clean Si(001)-2×1, band of the rock of BH2 bonded to two Ge (one mode per cell) at the reacting site after the step BH3(g) → BH2* + H* (at the two atoms of one dimer (bare Ge and bare Ge)), 2.4 nm² cell by r²SCAN+rVV10 (remark: the product may have lower forms) -> harmonic wavenumber 598 cm-1, harmonic wavenumber with D in place of H 454 cm-1